reaction Rh(acac)(cod)* → Rh(CH3C(O)CHC(CH2)O)(cod)* + H* on Rh(111) precovered with 0.6 acac per nm², 1.57 nm² cell, acac: acetylacetonate, cod: 1,5-cyclooctadiene | rev-vdW-DF2 | r(C···H) of the scissile bond in the transition structure: 1.40 angstrom | absolute value of the transition-state imaginary frequency, frozen slab: 716 cm-1 | net Bader charge of the adsorbate at the transition state: -0.29 e | ZPE difference between transition state and initial state: -0.15 eV
reaction CH3NC(CH3)NCH* + O* → CH3NC(CH3)NC* + OH* on the Ir(111) surface | rev-vdW-DF2 | r(C···H) of the scissile bond in the transition structure: 1.33 angstrom | H-O bond length in the transition state (forming bond): 1.28 angstrom | absolute value of the transition-state imaginary frequency, frozen slab: 1468 cm-1 | net Bader charge of the adsorbate at the transition state: -0.87 e | ZPE difference between transition state and initial state: -0.15 eV
reaction Mo(PhEt)2* → Mo(cyclo[C(CHCH3)CHCHCHCHCH])(PhEt)* + H* on Mo(110) precovered with 9.1 O per nm², 1.75 nm² cell, PhEt: ethylbenzene | rev-vdW-DF2 | r(C···H) of the scissile bond in the transition structure: 1.52 angstrom | absolute value of the transition-state imaginary frequency, frozen slab: 847 cm-1 | net Bader charge of the adsorbate at the transition state: -0.36 e | ZPE difference between transition state and initial state: -0.27 eV
the reaction CHCHCHCCCHO* → CHCHCHCCCO* + H* on Ru(10-11) | rev-vdW-DF2 | r(C···H) of the scissile bond in the transition structure: 1.46 angstrom | absolute value of the transition-state imaginary frequency, frozen slab: 568 cm-1 | net Bader charge of the adsorbate at the transition state: -1.15 e | ZPE difference between transition state and initial state: -0.17 eV
reaction Co(iPr-amd)* → Co(CH3CH(CH2)NC(CH3)NCH(CH3)CH3)* + H* on Co(0001), iPr-amd: N,N'-diisopropylacetamidinate | rev-vdW-DF2 | r(C···H) of the scissile bond in the transition structure: 1.55 angstrom | absolute value of the transition-state imaginary frequency, frozen slab: 919 cm-1 | net Bader charge of the adsorbate at the transition state: -0.42 e | ZPE difference between transition state and initial state: -0.16 eV